{"formula": "scotlandite (PbSO3)", "case": "(010) surface, d_slab = 5.3 Å", "xc": "GGA-PBEsol", "E_vac − E_CBM [eV]": 2.93}
{"formula": "Zn5Cd3S5Se3", "sg": "Cm", "case": "P_Se (next to 2 Cd and 2 Zn), site fraction 1/6", "xc": "GGA-PBEsol", "calculated max. energy gap near EF [eV]": 0.894, "calculated energy gap between occupied and unoccupied states [eV]": 0.000}
{"formula": "chalcopyrite AlCuTe2", "case": "Rh_Al, site fraction 1/8", "xc": "SevenNet-0 (machine-learned potential)", "substitution energy [eV]": 0.87}
{"formula": "hcp Al", "sg": "P63/mmc", "case": "(10-11) surface, 10.9 Å film", "xc": "r²SCAN+D3(BJ)-ATM", "calculated Eg [eV]": 0.00, "observed": "bulk Al (Fm-3m): band gap = 0 eV (a metal, no gap)"}
{"formula": "Hg4CdSe3Te2", "sg": "Cm", "case": "neutral Vac_Te (next to 2 Cd and 2 Hg), 30-atom simulation cell, with respect to the elemental phases", "xc": "HSE", "remark": "doubtful: it includes the strain energy of another functional's geometry", "defect formation energy [eV]": 1.66}
{"formula": "Au6Pd2Hf (100) surface", "sg": "C2/m", "case": "d_slab = 11.7 Å", "xc": "HSE", "calculated Eg [eV]": 0.00}
{"formula": "CaSrO2 (110) surface", "sg": "P4/mmm", "case": "d_slab = 7.4 Å", "xc": "HSE", "calculated minimum direct band gap [eV]": 3.572}
{"formula": "InCuCoSc", "sg": "F-43m", "case": "neutral Vac_Cu, supercell of 32 atoms", "xc": "PBEsol+DMFT", "remark": "doubtful: the cell, or its vacuum, may be too small for this result", "largest screened d-shell local moment in the paramagnetic phase [Bohr magnetons]": 1.259, "instantaneous d-shell moment (maximum over sites) [Bohr magnetons]": 1.685}
{"formula": "ZnCdSi2P4", "sg": "I-4", "case": "Au_Cd, site fraction 1/5", "xc": "HSE", "calculated max. energy gap near EF [eV]": 1.247, "calculated energy gap between occupied and unoccupied states [eV]": 0.311, "total spin magnetic moment of the cell [Bohr magnetons]": 1, "max. atomic spin moment ms [Bohr magnetons]": 0.174}
{"formula": "Ti5ZrHf2N8", "sg": "R3m", "case": "Cr_Ti (site 4 of 5), dopant: Cr, 20%", "xc": "r²SCAN", "DOS within ~0.4 eV of EF [states/eV per atom]": 0.340, "DOS spin polarization near EF [%]": -8.93, "total spin magnetic moment of the cell [Bohr magnetons]": 1.804, "max. atomic spin moment ms [Bohr magnetons]": 2.389}
{"formula": "Zn2IrTa", "sg": "I-4m2", "xc": "r²SCAN+rVV10", "calculated max. energy gap near EF [eV]": 0.223, "calculated energy gap between occupied and unoccupied states [eV]": 0.223}
{"formula": "ZnIr2Mg3Si2", "sg": "P3m1", "case": "neutral Mg_Ir (site 2 of 2), supercell of 32 atoms", "xc": "HSE", "DOS within ~0.4 eV of EF [states/eV per atom]": 0.158}
{"formula": "Al2Ag4Mg (0001) surface", "sg": "R-3m", "case": "d_slab = 6.9 Å", "xc": "r²SCAN", "average nearest-neighbor distance [Å]": 2.611, "film thickness (nucleus to nucleus) [Å]": 5.165, "minimum distance between any two atoms [Å]": 2.583}
{"formula": "ZrCu2Rb2S4", "sg": "P-1", "case": "Ra_Rb, site fraction 1/6", "xc": "r²SCAN+SOC", "substitution energy [eV]": -0.76}
{"formula": "zinc-blende InAs", "sg": "F-43m", "case": "S_As, site fraction 1/16", "xc": "AM05", "remark": "doubtful: it includes the strain energy of another functional's geometry", "substitution energy [eV]": -0.24}
{"formula": "Ga2NP", "sg": "Pmc21", "xc": "PET-OMAD-S (machine-learned potential)", "formation enthalpy [eV atom⁻¹]": -0.35}